Simulation summary

When a defect pair of an oxygen vacancy defect and an indium-for-hafnium substitution in monoclinic hafnium oxide (O site, CN = 3 (Hf), d_avg = 2.08 Å, M = 1 μB (q = +2), 0 μB (q = +1)) is calculated with HISS (remark: the host also self-traps holes; such values missed their lab check), the vertical hole photoionization energy of the defect in charge state +2 is 2.25 eV.
We ran DFT-r2SCAN on a cobalt-for-zirconium substitution in monoclinic zirconia (μ_tot(q = +2) = 5 μB, μ_tot(q = +1) = 4 μB) (remark: the same atoms are lower as another defect; the spin is unsure; one charge would lose its carrier to a band; the host also self-traps holes; such energies were too low in their lab check) and found that its vertical hole photoionization energy of the defect in charge state +2 is 0.67 eV.